Calculated properties

gaseous Pt(MeCp)Me2(NH2), name: amidodimethyl(methylcyclopentadienyl)platinum | ωB97M-V without VV10//ωB97X-D3(BJ) (remark: not checked against measurements) | mean static electronic polarizability 21.3 Å³